Calculations on H$_2$LiNa [P4/mmm] ((001)-plane biaxial strain: +2%) with DFT-r2SCAN yield a calculated energy band gap of 4.3 eV.
With PET-OMat-S (machine-learned potential), we obtain for GaInSb$_2$ [P3m1] (remark: without LO-TO splitting) a highest Γ-point phonon frequency of 189 1/cm.
Calculations on LiCuS [P4/nmm] with DFT-PBE yield a calculated energy band gap of 1.1 eV. As measured, LiCuS (phase not stated) has an optical gap of 2.0 eV (indirect transition assumed, sputtered film, optical transmission and reflection).
Calculations on TiMo3S4Te4 [P3m1] with rVV10 yield a density of electronic states g(E) within roughly 0.4 eV on either side of the Fermi level of 0.347 states/eV per atom.
With DFT-PBE, we obtain for CoAg [P-3m1] an unscreened plasma frequency along c of 5.705 eV, a directionally averaged resistivity–mean free path product of 9.585 10⁻¹⁶ Ω m², a (ρλ)_ab of 8.456 10⁻¹⁶ Ω m² and a ρλ figure of merit for c-axis transport of 13.07 10⁻¹⁶ Ω m².
With DFT (LDA), we obtain for GaInO$_3$ [C2/m] (remark: doubtful: it includes the strain energy of another functional's geometry) a formation enthalpy of -1.9 eV atom⁻¹.
Calculations on Ge$_4$Ni$_4$Pd$_3$Si [I4mm] ((001)-plane biaxial strain: +1%) with DFT-r2SCAN yield a calculated energy band gap of 0.0 eV.
With WC, we obtain for CuIn$_4$Ni [I422] an atomic volume of 19 Å³/atom.
With DFT-PBE, we obtain for Gd2O2Se [P-3m1] a harmonic mean of the directional hole effective masses of 0.650 m₀ and a highest spin moment of any atom of 6.770 μ_B.
With MEAM (force field), we obtain for FePd (iron palladium) [R-3m] a θ$_D$^el of 308.5 K.
With DFT-PBE, we obtain for CoIr [P4/nmm] (P4/nmm chemical order, 50% hetero-pairs) an atomic volume of 13 Å³/atom.
With DFT-PBEsol, we obtain for antiperovskite tetracobalt nitride ((111)-layered antiferromagnetic order) a net spin moment of 0.0 μ_B/atom.
Calculations on PdPtSi$_2$ [P2$_1$/m] ((010)-plane biaxial strain: -2%) with rev-vdW-DF2 yield a density of electronic states g(E) within roughly 0.2 eV on either side of the Fermi level of 0.212 states/eV per atom.
Calculations on Cd$_2$Hg$_2$SeTe$_3$ [R3m] with B3LYP yield a calculated min. direct gap of 0.439 eV.
With PET-OMat-S (machine-learned potential), we obtain for cubic Laves phase Al$_2$Lu (same cell size and shape as ScAl$_2$) (remark: without LO-TO splitting) a highest Γ-point phonon frequency of 460 1/cm.
Calculations on a sheet of P (+1.6% uniaxial strain along a shortest lattice vector) with DFT-PBEsol yield an ionization potential (IP) of 4.9 eV.